Calculated properties

PBE0-D3(BJ) run on gas-phase reaction P(vinyl)Cl2 → PCl2 + vinyl finished: P-C bond length to the leaving ligand in the reactant = 1.803 Å, total Wiberg-Mayer bond index to the leaving ligand = 0.98, relaxed stretching force constant of the bond being broken = 318 N/m, Bader fragment charge of the leaving ligand before dissociation = -0.51 e, De (frozen fragment geometries) = 346 kJ/mol
PBE0-D3(BJ) run on gas-phase reaction PMe2(iPr) → PMe2 + iPr finished: P-C bond length to the leaving ligand in the reactant = 1.859 Å, total Wiberg-Mayer bond index to the leaving ligand = 0.94, relaxed stretching force constant of the bond being broken = 265 N/m, Bader fragment charge of the leaving ligand before dissociation = -0.47 e, De (frozen fragment geometries) = 324 kJ/mol